Simulation summary

thermal ALD of NiSi on Ni/Si-terminated NiSi(111) from Ni(CH2CHCH2)2, then SiH2I2, doses: 10 Pa for 2 s then 100 Pa for 10 s, with 5 s purges
functional: a mean-field microkinetic model on rev-vdW-DF2 (worse than guessing on published processes)
remark: this model missed its lab check; growth from the precursor alone may be false; the model has no sink for the precursor's carbon, so any that stays limits growth; some by-products' volatility is assumed; no growth of NiSi, with solid C favoured; that may be false, as this functional puts deposition too far uphill
net Ni growth per cycle (100 °C): 0.00 atoms/nm²
net Si growth per cycle (100 °C): 0.00 atoms/nm²